methylated a-SiO₂ slab modeling SiOCH, bearing 2.8 Si-CH₃ groups and 1.4 OH groups per nm², pentakis(dimethylamido)tantalum adsorbed, simulation cell cross-section 1.45 nm² | transition-state theory on ωB97M-V//r²SCAN+rVV10 (remark: not checked against measurements; one patch of a glass that a learned potential made; the slab may have a lower form) | Arrhenius activation energy of molecular desorption (250 °C): 0.88 eV | log10 of the rate constant of molecular desorption in s⁻¹ (150 °C): 9.2 | log10 of the rate constant of molecular desorption in s⁻¹ (250 °C): 11.2 | log10 of the rate constant of molecular desorption in s⁻¹ (350 °C): 12.5
Mo(110) (clean surface), bis(ethylcyclopentadienyl)ruthenium adsorbed on a full inhibitor layer of aniline (bound by aniline → C6H6N* + ½ H2; 2.6 per nm²), simulation cell cross-section 1.54 nm² | transition-state theory on r²SCAN+rVV10 (remark: not checked against measurements; with estimated vibrations) | Arrhenius activation energy of molecular desorption (250 °C): 0.70 eV | log10 of the prefactor of molecular desorption in s⁻¹ (250 °C): 18.2 | log10 of the rate constant of molecular desorption in s⁻¹ (150 °C): 9.9 | log10 of the rate constant of molecular desorption in s⁻¹ (250 °C): 11.5 | log10 of the rate constant of molecular desorption in s⁻¹ (350 °C): 12.6
amorphous Si3N4 with 4.3 NH2 and 4.3 NH per nm², Hf(NO3)4 adsorbed on a full inhibitor layer of acetylacetone (enol) (bound by Hacac + NH2* → C5H7O2* + NH3; 3.4 per nm²), less one molecule per cell,, 1.16 nm² cell | transition-state theory on optB88-vdW//r²SCAN+rVV10 (remark: not checked against measurements; one patch of a glass that a learned potential made; the slab has a lower form; with estimated vibrations) | Arrhenius activation energy of molecular desorption (250 °C): 1.75 eV | log10 of the rate constant of molecular desorption in s⁻¹ (150 °C): -0.3 | log10 of the rate constant of molecular desorption in s⁻¹ (250 °C): 3.7 | log10 of the rate constant of molecular desorption in s⁻¹ (350 °C): 6.4
Ru(0001) (clean surface), TiCl4 adsorbed on a full inhibitor layer of bis(dimethylamino)dimethylsilane (bound by SiMe2(NMe2)2 → SiC6H17N2* + ½ H2; 1.9 per nm²), simulation cell cross-section 1.57 nm² | transition-state theory on rev-vdW-DF2//r²SCAN+rVV10 (remark: not checked against measurements; it binds more strongly between the inhibitors; the adsorbed precursor is ionized, so this holds only at about one per cell; with estimated vibrations) | Arrhenius activation energy of molecular desorption (250 °C): 0.68 eV | log10 of the rate constant of molecular desorption in s⁻¹ (150 °C): 8.0 | log10 of the rate constant of molecular desorption in s⁻¹ (250 °C): 9.6 | log10 of the rate constant of molecular desorption in s⁻¹ (350 °C): 10.7
F-terminated amorphous Al₂O₃ (7.2 F nm⁻²), HfCl4 adsorbed, simulation cell cross-section 1.11 nm² | transition-state theory on r²SCAN+rVV10 (remark: not checked against measurements; includes a rearrangement of the surface; one patch of a glass that a learned potential made; the slab has a lower form) | Arrhenius activation energy of molecular desorption (250 °C): 1.47 eV | log10 of the prefactor of molecular desorption in s⁻¹ (250 °C): 17.9 | log10 of the rate constant of molecular desorption in s⁻¹ (150 °C): 0.3 | log10 of the rate constant of molecular desorption in s⁻¹ (250 °C): 3.7 | log10 of the rate constant of molecular desorption in s⁻¹ (350 °C): 6.0 | log10 of the rate constant of molecular desorption in s⁻¹ (450 °C): 7.6
AlN(0001), with NH2 on three in four of the top Al atoms and NH3 on the rest, trichloro(cyclopentadienyl)hafnium adsorbed, 1.00 nm² cell | transition-state theory on ωB97M-V//r²SCAN+rVV10 (remark: not checked against measurements; the polar slab has an unscreened field) | Arrhenius activation energy of molecular desorption (250 °C): 0.64 eV | log10 of the rate constant of molecular desorption in s⁻¹ (150 °C): 9.8 | log10 of the rate constant of molecular desorption in s⁻¹ (250 °C): 11.3 | log10 of the rate constant of molecular desorption in s⁻¹ (350 °C): 12.3 | log10 of the rate constant of molecular desorption in s⁻¹ (450 °C): 13.0
non-crystalline HfO₂ with 6.7 surface OH groups per square nanometer, tetrakis(dimethylamido)hafnium adsorbed on a full inhibitor layer of hexanethiol (bound by HexSH + OH* → C6H13S* + H2O; 4.2 per nm²), simulation cell cross-section 1.19 nm² | transition-state theory on ωB97M-V//r²SCAN+rVV10 (remark: not checked against measurements; one patch of a glass that a learned potential made; with estimated vibrations) | Arrhenius activation energy of molecular desorption (250 °C): 0.76 eV | log10 of the rate constant of molecular desorption in s⁻¹ (150 °C): 10.0 | log10 of the rate constant of molecular desorption in s⁻¹ (250 °C): 11.8 | log10 of the rate constant of molecular desorption in s⁻¹ (350 °C): 12.9
Cu₂O(100) with a bridging OH density of 5.6 nm⁻², as a model of the native oxide on Cu, MoCl5 adsorbed on a full inhibitor layer of bis(dimethylamino)dimethylsilane (bound by SiMe2(NMe2)2 + H* → SiC4H12N* + C2H7N; 1.4 per nm²), less one molecule per cell,, simulation cell cross-section 1.43 nm² | transition-state theory on optB88-vdW//r²SCAN+rVV10 (remark: not checked against measurements; with estimated vibrations) | Arrhenius activation energy of molecular desorption (400 °C): 2.47 eV | log10 of the rate constant of molecular desorption in s⁻¹ (250 °C): -6.9 | log10 of the rate constant of molecular desorption in s⁻¹ (400 °C): -1.6 | log10 of the rate constant of molecular desorption in s⁻¹ (550 °C): 1.8
bare Cu(111), methoxo(methyl)bis(methylcyclopentadienyl)hafnium adsorbed on a full inhibitor layer of pyridine (bound by pyridine → C5H4N* + ½ H2; 4.7 per nm²), less one molecule per cell,, 1.48 nm² cell | transition-state theory on optB88-vdW//r²SCAN+rVV10 (remark: not checked against measurements; with estimated vibrations) | Arrhenius activation energy of molecular desorption (250 °C): 1.11 eV | log10 of the rate constant of molecular desorption in s⁻¹ (150 °C): 5.5 | log10 of the rate constant of molecular desorption in s⁻¹ (250 °C): 8.1 | log10 of the rate constant of molecular desorption in s⁻¹ (350 °C): 9.8
non-crystalline TiO₂ with 4.1 surface OH groups per square nanometer, MoO2Cl2 adsorbed on a full inhibitor layer of bis(dimethylamino)dimethylsilane (bound by SiMe2(NMe2)2 + H* → SiC4H12N* + C2H7N; 2.0 per nm²), less one molecule per cell,, simulation cell cross-section 1.46 nm² | transition-state theory on r²SCAN+rVV10 (remark: not checked against measurements; one patch of a glass that a learned potential made; with estimated vibrations) | Arrhenius activation energy of molecular desorption (400 °C): 1.05 eV | log10 of the prefactor of molecular desorption in s⁻¹ (400 °C): 17.3 | log10 of the rate constant of molecular desorption in s⁻¹ (250 °C): 7.2 | log10 of the rate constant of molecular desorption in s⁻¹ (400 °C): 9.5 | log10 of the rate constant of molecular desorption in s⁻¹ (550 °C): 10.9
W(110) (clean surface), dimethylbis(methylcyclopentadienyl)hafnium adsorbed on a full inhibitor layer of aniline (bound by aniline → C6H6N* + ½ H2; 2.0 per nm²), simulation cell cross-section 1.48 nm² | transition-state theory on rev-vdW-DF2//r²SCAN+rVV10 (remark: not checked against measurements; with estimated vibrations) | Arrhenius activation energy of molecular desorption (250 °C): 0.82 eV | log10 of the rate constant of molecular desorption in s⁻¹ (150 °C): 8.6 | log10 of the rate constant of molecular desorption in s⁻¹ (250 °C): 10.5 | log10 of the rate constant of molecular desorption in s⁻¹ (350 °C): 11.7
wurtzite CoO(0001) with 5.7 bridging OH per nm² (a model of cobalt's native oxide), HfCl4 adsorbed on a full inhibitor layer of acetylacetone (enol) (bound by Hacac + OH* → C5H7O2* + H2O; 2.8 per nm²), 1.40 nm² cell | transition-state theory on rev-vdW-DF2//r²SCAN+rVV10 (remark: not checked against measurements; this method nearly closes the oxide's gap; with estimated vibrations) | Arrhenius activation energy of molecular desorption (250 °C): 1.84 eV | log10 of the rate constant of molecular desorption in s⁻¹ (150 °C): -4.0 | log10 of the rate constant of molecular desorption in s⁻¹ (250 °C): 0.2 | log10 of the rate constant of molecular desorption in s⁻¹ (350 °C): 3.1
Co(0001) (clean surface), MoO2Cl2 adsorbed on a full inhibitor layer of aniline (bound by aniline → C6H6N* + ½ H2; 2.0 per nm²), less one molecule per cell,, simulation cell cross-section 1.47 nm² | transition-state theory on optB88-vdW//r²SCAN+rVV10 (remark: not checked against measurements; with estimated vibrations) | Arrhenius activation energy of molecular desorption (400 °C): 2.59 eV | log10 of the rate constant of molecular desorption in s⁻¹ (250 °C): -7.8 | log10 of the rate constant of molecular desorption in s⁻¹ (400 °C): -2.2 | log10 of the rate constant of molecular desorption in s⁻¹ (550 °C): 1.3
bare (100) face of TiN, MoCl5 adsorbed on a full inhibitor layer of butylamine (bound by BuNH2 → C4H10N* + ½ H2; 5.6 per nm²), simulation cell cross-section 1.78 nm² | transition-state theory on optB88-vdW//r²SCAN+rVV10 (remark: not checked against measurements; the adsorbed precursor is ionized, so this holds only at about one per cell; with estimated vibrations) | Arrhenius activation energy of molecular desorption (400 °C): 1.34 eV | log10 of the rate constant of molecular desorption in s⁻¹ (250 °C): 3.9 | log10 of the rate constant of molecular desorption in s⁻¹ (400 °C): 6.8 | log10 of the rate constant of molecular desorption in s⁻¹ (550 °C): 8.6
amorphous WO3 with 4.1 OH per nm² (a model of tungsten's native oxide), butylphosphonic acid adsorbed, 1.46 nm² cell | transition-state theory on optB88-vdW//r²SCAN+rVV10 (remark: not checked against measurements; one patch of a glass that a learned potential made) | Arrhenius activation energy of molecular desorption (250 °C): 1.74 eV | log10 of the rate constant of molecular desorption in s⁻¹ (150 °C): -0.9 | log10 of the rate constant of molecular desorption in s⁻¹ (250 °C): 3.1 | log10 of the rate constant of molecular desorption in s⁻¹ (350 °C): 5.8 | log10 of the rate constant of molecular desorption in s⁻¹ (450 °C): 7.7
bare NiSi(010) slab cut from the Pnma cell with b as its shortest edge, (dimethylamino)trimethylsilane adsorbed, simulation cell cross-section 1.13 nm² | transition-state theory on r²SCAN+rVV10 (remark: not checked against measurements; the slab has a lower form) | Arrhenius activation energy of molecular desorption (250 °C): 1.45 eV | log10 of the prefactor of molecular desorption in s⁻¹ (250 °C): 19.2 | log10 of the rate constant of molecular desorption in s⁻¹ (150 °C): 1.9 | log10 of the rate constant of molecular desorption in s⁻¹ (250 °C): 5.2 | log10 of the rate constant of molecular desorption in s⁻¹ (350 °C): 7.4 | log10 of the rate constant of molecular desorption in s⁻¹ (450 °C): 9.0
hydroxylated monoclinic ZrO₂ (1̄11) surface with a bridging OH density of 4.5 nm⁻², bis(dimethylamino)dimethylsilane adsorbed, simulation cell cross-section 1.33 nm² | transition-state theory on rev-vdW-DF2//r²SCAN+rVV10 (remark: not checked against measurements; includes a rearrangement of the surface) | Arrhenius activation energy of molecular desorption (250 °C): 1.13 eV | log10 of the rate constant of molecular desorption in s⁻¹ (150 °C): 7.5 | log10 of the rate constant of molecular desorption in s⁻¹ (250 °C): 10.1 | log10 of the rate constant of molecular desorption in s⁻¹ (350 °C): 11.8 | log10 of the rate constant of molecular desorption in s⁻¹ (450 °C): 13.0